First-principles data

* La2Ru2Al (C2/c): DFT (r2SCAN) bulk elastic modulus 84 GPa
* LaNiRuGe2 (I-4m2): DFT (PBEsol) bulk elastic modulus 125 GPa
* Ca3MgS4 (Cmmm): DFT (r2SCAN) bulk elastic modulus 65 GPa
* Zn2InPN4 (Pmn21): DFT (PBEsol) bulk elastic modulus 177 GPa
* La2AgCu (P4/mmm): DFT (PBEsol) bulk elastic modulus 57 GPa
* Fe2PtNi5 (Pbam): EAM (force field) bulk elastic modulus 177 GPa
* Mo4Cr (I4/m): PET-OMat-S (machine-learned potential) bulk elastic modulus 240 GPa
* FrNa2Bi (Pmmn): DFT (PBEsol) bulk elastic modulus 12 GPa
* WMo2CrN4 (P-6m2): PET-OMat-S (machine-learned potential) bulk elastic modulus 304 GPa
* Ni4S (P-421c): PET-OMat-S (machine-learned potential) bulk elastic modulus 170 GPa
* ordered Pt3Ge1.5Si0.5 (Amm2): DFT (PBEsol) bulk elastic modulus 199 GPa
* LuPd3Au (Cm): PET-OMat-S (machine-learned potential) bulk elastic modulus 131 GPa
* ScPd6Ga2 (C2/m): PET-OMat-S (machine-learned potential) bulk elastic modulus 136 GPa
* Co3Ni2AgAl15 (Cm): EAM (force field) (remark: doubtful: it relaxed to a cell whose proportions differ from the given one's by over 8%) bulk elastic modulus 94 GPa
* ScPd2Cu (I4/mmm): MACE-MPA-0 (machine-learned potential) bulk elastic modulus 129 GPa
* Ta2Cr2O11 (R-3m): PET-OMat-S+D3(BJ) (machine-learned potential) bulk elastic modulus 40 GPa
* YSc2Pd3 (P4/mmm): SevenNet-0 (machine-learned potential) bulk elastic modulus 103 GPa
* MgCd3SSe3 (Pm): DFT (PBEsol) bulk elastic modulus 53 GPa
* MnFe3Pt4Ni5 (Cm): PET-OMat-S (machine-learned potential) bulk elastic modulus 182 GPa
* CuGaSn (R-3m): DFT (PBEsol) bulk elastic modulus 80 GPa
* Cd4ZnSe2Te3 (R3m): DFT (PBEsol) bulk elastic modulus 47 GPa
* potassium hexafluoroiridate(V) (KIrF6) (R-3m): DFT (PBEsol) bulk elastic modulus 17 GPa
* ordered Ta7Si0.5Ge0.5 (Cmmm): PET-OMat-S (machine-learned potential) bulk elastic modulus 179 GPa
* Zr6AlGaN2 (Amm2): MACE-MPA-0 (machine-learned potential) bulk elastic modulus 141 GPa